Relaxed structures from a DFT study of the As vacancy at the Ga core of the Lomer edge dislocation in GaAs (F-43m)

They can include metastable forms and reference structures, such as a clean host or a free molecule. Learned potentials proposed many of the starting structures, and made any amorphous part.

The defect in the dipole's cell (As279Ga280, net moment 1 μB), relaxed in r2SCAN:
559
Lattice="19.9079 -20.1493 -2.0116 19.9108 20.1493 1.9971 0 0 16.0337" pbc="T T T"
Ga 19.96 -18.003 -0.009
As 22.058 -16.567 -0.01
As 18.088 -16.504 -0.007
Ga 24.435 -12.281 -0.01
Ga 20.442 -12.244 -0.007
Ga 16.538 -12.141 -0.006
Ga 12.628 -11.99 -0.003
As 26.509 -10.881 -0.011
As 18.525 -10.753 -0.006
As 22.454 -10.808 -0.008
As 10.612 -10.686 -0.003
As 14.627 -10.677 -0.004
Ga 8.621 -6.715 -0.048
Ga 12.537 -6.638 0.024
Ga 16.463 -6.551 0.006
Ga 20.349 -6.47 -0.004
Ga 24.373 -6.462 -0.008
Ga 28.475 -6.379 -0.011
Ga 32.581 -6.379 -0.011
As 10.54 -5.32 0.044
As 6.778 -5.196 0.045
As 14.454 -5.209 0.008
As 18.323 -5.031 -0.003
As 22.3 -5.025 -0.007
As 26.353 -4.976 -0.008
As 34.704 -4.974 -0.013
As 30.528 -4.864 -0.012
Ga 11.884 -1.243 -0.016
Ga 5.566 -0.858 0.01
Ga 15.669 -0.818 -0.009
Ga 1.567 -0.745 0.004
Ga 19.678 -0.743 -0.007
Ga 23.721 -0.702 -0.007
Ga 37.341 -0.699 -0.013
Ga 27.801 -0.629 -0.009
Ga 33.258 -0.627 -0.011
As 19.578 -19.411 1.99
Ga 18.3 -15.09 1.997
Ga 22.264 -15.142 1.994
As 20.336 -13.668 1.996
As 24.351 -13.739 1.993
As 16.474 -13.52 1.997
Ga 18.519 -9.358 1.997
Ga 22.452 -9.361 1.995
Ga 26.5 -9.39 1.993
Ga 30.527 -9.392 1.993
Ga 10.596 -9.341 2
Ga 14.607 -9.329 1.999
As 8.601 -8.013 2.001
As 12.598 -8.015 1.999
As 16.559 -7.931 1.998
As 20.459 -7.898 1.996
As 24.46 -7.925 1.995
As 28.508 -7.877 1.993
Ga 10.02 -3.912 2.002
Ga 7.434 -3.809 2.002
Ga 14.162 -3.845 1.999
Ga 18.058 -3.619 1.997
Ga 22.086 -3.593 1.995
Ga 26.209 -3.518 1.995
Ga 34.862 -3.517 1.991
Ga 30.532 -3.364 1.993
As 12.073 -2.581 2
As 5.479 -2.296 2.002
As 15.947 -2.226 1.998
As 19.971 -2.155 1.997
As 24.026 -2.123 1.997
As 37.057 -2.124 1.989
As 28.21 -2.023 1.994
As 32.858 -2.023 1.992
Ga 13.049 1.93 1.999
Ga 8.239 1.952 2.001
Ga 4.071 2.099 2.003
Ga 17.175 2.103 1.997
Ga 21.187 2.143 1.997
Ga 25.116 2.203 1.995
Ga 35.943 2.206 1.99
Ga 28.794 2.667 1.994
Ga 32.262 2.667 1.991
As 10.631 3.132 2
As 6.262 3.469 2.001
As 14.99 3.478 1.999
As 19.094 3.585 1.998
As 23.059 3.64 1.996
As 26.77 3.921 1.994
As 34.287 3.922 1.991
As 30.528 4.265 1.993
Ga 8.604 7.734 2.001
Ga 12.635 7.731 2
Ga 16.712 7.868 1.999
Ga 20.702 7.905 1.996
Ga 24.597 7.997 1.997
Ga 28.51 8.155 1.993
As 10.62 9.251 2
As 14.636 9.267 2
As 18.691 9.341 1.998
As 22.617 9.395 1.997
As 26.504 9.458 1.996
Ga 24.685 13.605 2.016
Ga 16.776 13.688 2.001
Ga 20.797 13.68 2.004
As 18.849 15.127 2.001
As 22.825 15.118 2.003
Ga 19.96 -18.008 3.996
As 22.06 -16.575 3.992
As 18.088 -16.507 3.998
Ga 24.434 -12.282 3.997
Ga 20.441 -12.244 4
Ga 16.538 -12.141 4.001
Ga 12.628 -11.991 4.002
As 26.508 -10.882 3.997
As 18.525 -10.753 4
As 22.453 -10.809 3.998
As 10.612 -10.686 4.003
As 14.627 -10.677 4.001
Ga 12.538 -6.638 3.975
Ga 16.464 -6.551 3.991
Ga 20.349 -6.471 3.997
Ga 24.373 -6.463 3.998
Ga 28.475 -6.38 3.998
Ga 32.581 -6.379 3.996
As 10.541 -5.321 3.957
As 6.778 -5.196 3.958
As 14.455 -5.209 3.99
As 18.323 -5.031 3.997
As 22.3 -5.025 3.998
As 26.353 -4.976 3.999
As 34.704 -4.974 3.994
As 30.528 -4.865 3.998
Ga 11.883 -1.244 4.015
Ga 5.566 -0.859 3.994
Ga 15.668 -0.818 4.005
Ga 1.568 -0.745 4.003
Ga 19.678 -0.743 4
Ga 23.721 -0.701 4
Ga 37.341 -0.7 3.992
Ga 27.801 -0.629 3.996
Ga 33.258 -0.627 3.995
As 7.727 0.538 3.979
As 13.484 0.547 4
As 3.709 0.678 3.994
As 17.542 0.696 3.998
As 21.574 0.74 3.999
As 25.609 0.82 3.999
As 35.452 0.821 3.993
As 29.283 1.329 3.998
As 31.774 1.329 3.995
Ga 10.619 4.658 4.011
Ga 6.416 4.92 4.003
Ga 14.829 4.92 4.005
Ga 18.884 5.009 4.003
Ga 22.842 5.052 4
Ga 26.679 5.292 3.999
Ga 34.375 5.294 3.995
Ga 30.527 5.563 3.997
As 8.586 6.227 4.005
As 12.654 6.224 4.005
As 16.797 6.414 4.004
As 20.81 6.482 4.001
As 24.664 6.62 4
As 28.516 6.824 3.998
As 32.536 6.824 3.996
Ga 14.646 10.758 4.004
Ga 18.692 10.787 4.002
Ga 22.622 10.789 4
Ga 26.526 10.804 3.999
As 16.685 12.224 4.003
As 24.58 12.213 3.999
As 12.639 12.273 4.004
As 20.683 12.25 4.001
Ga 23.187 16.519 4
Ga 19.098 16.558 4.002
As 21.247 17.982 4.001
Ga 8.621 -6.715 4.051
Ga 9.495 -1.016 4.333
As 19.558 -19.402 6.004
Ga 18.299 -15.092 6.003
Ga 22.263 -15.146 5.999
As 20.336 -13.671 6.002
As 24.35 -13.742 5.998
As 16.475 -13.521 6.004
Ga 10.619 -9.355 6.013
Ga 18.516 -9.354 6.001
Ga 22.452 -9.362 6.002
Ga 26.499 -9.391 6.001
Ga 30.527 -9.393 6.001
Ga 14.6 -9.317 5.995
As 8.604 -8.058 6.033
As 12.593 -7.992 5.986
As 16.557 -7.924 5.997
As 20.459 -7.898 6.001
As 24.46 -7.925 6.002
As 28.507 -7.878 6.002
Ga 10.599 -4.053 5.997
Ga 6.813 -3.891 5.991
Ga 14.381 -3.867 6.005
Ga 18.152 -3.625 6.006
Ga 22.124 -3.595 6.004
Ga 26.223 -3.519 6.003
Ga 34.831 -3.518 5.999
Ga 30.528 -3.366 6
As 12.42 -2.528 6.02
As 5.119 -2.216 6.015
As 16.099 -2.212 6.006
As 20.038 -2.148 6.004
As 24.053 -2.121 6.004
As 37 -2.118 5.996
As 28.219 -2.022 6.001
As 32.835 -2.02 5.999
Ga 8.207 1.926 6.029
Ga 13.043 1.919 6.017
Ga 4.071 2.085 6.005
Ga 17.174 2.099 6.006
Ga 21.187 2.141 6.004
Ga 25.116 2.202 6.003
Ga 35.942 2.204 5.997
Ga 28.794 2.667 6.002
Ga 32.262 2.667 5.998
As 10.619 3.121 6.011
As 6.255 3.465 6.002
As 14.986 3.47 6.006
As 19.093 3.582 6.005
As 23.058 3.639 6.004
As 26.769 3.921 6.003
As 34.287 3.921 5.998
As 30.528 4.265 6.001
Ga 8.603 7.732 6.01
Ga 12.635 7.731 6.01
Ga 16.712 7.868 6.008
Ga 20.702 7.904 6.005
Ga 24.597 7.996 6.003
Ga 28.51 8.155 6.004
As 10.619 9.25 6.009
As 14.637 9.267 6.008
As 18.691 9.341 6.006
As 22.617 9.395 6.004
As 26.504 9.457 6.002
Ga 24.685 13.605 5.982
Ga 16.776 13.688 6.004
Ga 20.797 13.68 5.999
As 18.85 15.127 6.003
As 22.825 15.119 5.998
As 8.77 -2.532 6.055
Ga 19.95 -18.001 8.009
As 22.047 -16.563 8.008
As 18.08 -16.501 8.011
Ga 24.435 -12.287 8.006
Ga 20.442 -12.246 8.007
Ga 16.537 -12.138 8.005
Ga 12.635 -11.993 8.013
As 26.508 -10.883 8.005
As 18.526 -10.752 8.006
As 22.455 -10.811 8.006
As 10.619 -10.691 8.017
As 14.627 -10.67 8.002
Ga 8.63 -6.691 8.016
Ga 12.59 -6.68 8.009
Ga 16.492 -6.565 8.009
Ga 20.366 -6.476 8.008
Ga 24.381 -6.465 8.007
Ga 28.476 -6.38 8.005
Ga 32.577 -6.38 8.004
As 10.607 -5.368 8.012
As 6.732 -5.229 8.012
As 14.495 -5.226 8.01
As 18.349 -5.039 8.009
As 22.315 -5.028 8.007
As 26.359 -4.976 8.007
As 34.694 -4.975 8.003
As 30.527 -4.863 8.005
Ga 9.409 -1.215 8.048
Ga 11.839 -1.231 8.023
Ga 5.549 -0.824 8.018
Ga 15.682 -0.821 8.013
Ga 1.54 -0.743 8.016
Ga 19.691 -0.744 8.009
Ga 23.729 -0.702 8.009
Ga 37.325 -0.7 8.001
Ga 27.807 -0.629 8.006
Ga 33.248 -0.628 8.004
As 7.749 0.535 8.02
As 13.483 0.533 8.014
As 3.682 0.697 8.017
As 17.552 0.698 8.01
As 21.583 0.742 8.009
As 25.615 0.821 8.007
As 35.441 0.824 8.002
As 29.283 1.331 8.007
As 31.772 1.332 8.004
Ga 10.618 4.652 8.019
Ga 6.414 4.915 8.012
Ga 14.829 4.916 8.012
Ga 18.884 5.008 8.01
Ga 22.842 5.051 8.008
Ga 26.679 5.292 8.008
Ga 34.374 5.294 8.002
Ga 30.528 5.563 8.006
As 8.585 6.223 8.013
As 12.653 6.221 8.012
As 16.796 6.412 8.011
As 20.81 6.481 8.008
As 24.664 6.621 8.008
As 28.517 6.823 8.007
As 32.537 6.827 8.004
Ga 14.647 10.759 8.012
Ga 18.693 10.79 8.008
Ga 22.628 10.798 8.001
Ga 26.507 10.791 8.013
As 16.686 12.226 8.009
As 24.586 12.229 7.993
As 12.639 12.272 8.012
As 20.685 12.254 8.005
Ga 22.981 16.52 8.01
Ga 19.019 16.555 8.01
As 21.102 18.004 8.007
As 19.559 -19.403 10.013
Ga 18.297 -15.086 10.016
Ga 22.261 -15.144 10.016
As 20.335 -13.666 10.016
As 24.349 -13.74 10.014
As 16.472 -13.512 10.016
Ga 18.527 -9.361 10.013
Ga 22.457 -9.364 10.012
Ga 26.501 -9.392 10.009
Ga 30.527 -9.393 10.009
Ga 10.615 -9.344 10.017
Ga 14.621 -9.336 10.015
As 8.604 -8.029 10.018
As 12.617 -8.018 10.016
As 16.571 -7.934 10.014
As 20.467 -7.901 10.012
As 24.464 -7.927 10.011
As 28.508 -7.877 10.01
Ga 10.615 -4.037 10.017
Ga 6.835 -3.869 10.018
Ga 14.391 -3.867 10.016
Ga 18.162 -3.628 10.014
Ga 22.131 -3.597 10.012
Ga 26.225 -3.519 10.012
Ga 34.827 -3.519 10.008
Ga 30.527 -3.366 10.01
As 8.789 -2.524 10.018
As 12.439 -2.521 10.017
As 5.119 -2.217 10.019
As 16.11 -2.215 10.015
As 20.046 -2.149 10.013
As 24.057 -2.121 10.013
As 36.995 -2.119 10.006
As 28.221 -2.022 10.011
As 32.832 -2.021 10.009
Ga 8.193 1.932 10.018
Ga 13.049 1.92 10.016
Ga 4.057 2.103 10.02
Ga 17.179 2.103 10.014
Ga 21.19 2.142 10.014
Ga 25.118 2.202 10.012
Ga 35.937 2.205 10.007
Ga 28.793 2.668 10.012
Ga 32.262 2.668 10.008
As 10.618 3.117 10.017
As 6.245 3.474 10.018
As 14.991 3.472 10.016
As 19.097 3.586 10.016
As 23.06 3.639 10.012
As 26.769 3.921 10.012
As 34.285 3.924 10.007
As 30.528 4.266 10.01
Ga 8.602 7.731 10.017
Ga 12.635 7.729 10.016
Ga 16.712 7.867 10.015
Ga 20.703 7.906 10.01
Ga 24.592 7.993 10.015
Ga 28.511 8.156 10.011
As 10.619 9.249 10.016
As 14.636 9.267 10.016
As 18.69 9.342 10.012
As 22.617 9.399 10.007
As 26.5 9.452 10.017
Ga 24.647 13.579 10.009
Ga 16.763 13.684 10.015
Ga 20.775 13.672 10.014
As 18.828 15.122 10.014
As 22.791 15.108 10.013
Ga 19.959 -18.006 12.02
As 22.059 -16.573 12.021
As 18.088 -16.504 12.019
Ga 24.434 -12.281 12.016
Ga 20.44 -12.242 12.02
Ga 16.536 -12.135 12.024
Ga 12.634 -11.992 12.019
As 26.508 -10.881 12.014
As 22.453 -10.808 12.018
As 10.618 -10.69 12.017
As 14.626 -10.668 12.029
As 18.524 -10.749 12.022
Ga 8.63 -6.691 12.02
Ga 12.59 -6.68 12.023
Ga 16.493 -6.566 12.021
Ga 20.366 -6.477 12.017
Ga 24.381 -6.465 12.016
Ga 28.476 -6.38 12.014
Ga 32.577 -6.38 12.013
As 10.607 -5.368 12.023
As 6.732 -5.229 12.025
As 14.495 -5.226 12.021
As 18.349 -5.039 12.018
As 22.315 -5.028 12.017
As 26.359 -4.977 12.016
As 34.694 -4.976 12.012
As 30.527 -4.863 12.014
Ga 9.409 -1.214 11.986
Ga 11.84 -1.231 12.012
Ga 5.549 -0.824 12.02
Ga 15.682 -0.821 12.017
Ga 1.54 -0.743 12.025
Ga 19.691 -0.744 12.017
Ga 23.729 -0.702 12.018
Ga 37.324 -0.7 12.011
Ga 27.807 -0.629 12.015
Ga 33.248 -0.628 12.014
As 7.749 0.535 12.016
As 13.484 0.533 12.018
As 3.682 0.696 12.024
As 17.552 0.697 12.018
As 21.583 0.743 12.019
As 25.615 0.821 12.017
As 35.441 0.825 12.013
As 29.283 1.331 12.016
As 31.772 1.332 12.013
Ga 10.618 4.652 12.015
Ga 6.413 4.917 12.024
Ga 14.83 4.917 12.019
Ga 18.885 5.011 12.02
Ga 22.84 5.049 12.018
Ga 26.679 5.292 12.017
Ga 34.378 5.293 12.013
Ga 30.529 5.564 12.015
As 8.585 6.223 12.022
As 12.653 6.222 12.02
As 16.797 6.414 12.021
As 20.812 6.485 12.018
As 24.661 6.617 12.017
As 28.517 6.823 12.015
As 32.541 6.823 12.014
Ga 14.643 10.757 12.02
Ga 18.686 10.786 12.018
Ga 22.614 10.786 12.017
Ga 26.512 10.803 12.016
As 16.679 12.223 12.019
As 20.674 12.248 12.018
As 24.568 12.213 12.016
As 12.636 12.272 12.021
Ga 22.977 16.519 12.017
Ga 19.011 16.553 12.019
As 21.096 18.002 12.018
As 19.578 -19.41 14.025
Ga 18.3 -15.089 14.023
Ga 22.264 -15.141 14.02
As 20.336 -13.667 14.022
As 24.351 -13.738 14.02
As 16.475 -13.52 14.024
Ga 10.618 -9.355 14.021
Ga 18.515 -9.353 14.028
Ga 22.451 -9.36 14.023
Ga 26.5 -9.39 14.019
Ga 30.527 -9.392 14.018
Ga 14.599 -9.316 14.036
As 8.604 -8.057 14.003
As 12.592 -7.991 14.047
As 16.556 -7.923 14.033
As 20.458 -7.896 14.025
As 24.46 -7.925 14.021
As 28.507 -7.877 14.018
Ga 10.599 -4.053 14.037
Ga 6.813 -3.891 14.046
Ga 14.381 -3.867 14.026
Ga 18.152 -3.626 14.021
Ga 22.124 -3.596 14.02
Ga 26.223 -3.519 14.021
Ga 34.832 -3.518 14.017
Ga 30.528 -3.366 14.019
As 8.77 -2.532 13.978
As 12.421 -2.528 14.014
As 5.119 -2.216 14.024
As 16.099 -2.212 14.023
As 20.038 -2.148 14.023
As 24.053 -2.121 14.023
As 37 -2.118 14.016
As 28.219 -2.022 14.02
As 32.835 -2.021 14.019
Ga 8.206 1.927 14.006
Ga 13.043 1.919 14.015
Ga 4.07 2.086 14.034
Ga 17.174 2.1 14.022
Ga 21.187 2.141 14.024
Ga 25.116 2.202 14.021
Ga 35.943 2.205 14.018
Ga 28.794 2.667 14.021
Ga 32.263 2.667 14.018
As 10.619 3.121 14.022
As 6.254 3.467 14.034
As 14.987 3.471 14.025
As 19.093 3.583 14.024
As 23.058 3.638 14.023
As 26.769 3.92 14.021
As 34.288 3.922 14.018
As 30.529 4.265 14.019
Ga 8.603 7.733 14.024
Ga 12.635 7.731 14.023
Ga 16.713 7.869 14.024
Ga 20.703 7.908 14.024
Ga 24.592 7.994 14.019
Ga 28.511 8.157 14.019
As 10.619 9.251 14.025
As 14.636 9.268 14.025
As 18.691 9.343 14.025
As 22.618 9.4 14.027
As 26.5 9.453 14.015
Ga 24.647 13.579 14.022
Ga 16.763 13.684 14.024
Ga 20.774 13.672 14.022
As 18.828 15.122 14.023
As 22.791 15.108 14.021
Ga 9.495 -1.016 15.701
As 13.485 0.547 16.032
As 3.709 0.679 16.045
As 17.542 0.696 16.029
As 21.575 0.739 16.029
As 25.609 0.82 16.025
As 35.453 0.821 16.022
As 29.284 1.329 16.024
As 31.774 1.329 16.021
Ga 10.619 4.659 16.023
Ga 6.415 4.921 16.033
Ga 14.829 4.92 16.026
Ga 18.884 5.009 16.027
Ga 22.842 5.053 16.026
Ga 26.679 5.292 16.024
Ga 34.375 5.295 16.021
Ga 30.528 5.564 16.022
As 8.586 6.227 16.03
As 12.654 6.224 16.028
As 16.796 6.414 16.028
As 20.81 6.482 16.026
As 24.664 6.621 16.025
As 28.517 6.823 16.022
As 32.537 6.827 16.022
Ga 14.646 10.759 16.03
Ga 18.693 10.79 16.03
Ga 22.628 10.799 16.033
Ga 26.507 10.791 16.019
As 16.686 12.226 16.03
As 24.586 12.229 16.039
As 12.639 12.273 16.03
As 20.685 12.255 16.031
Ga 22.981 16.52 16.025
Ga 19.019 16.555 16.027
As 21.102 18.004 16.028
As 7.728 0.539 16.056
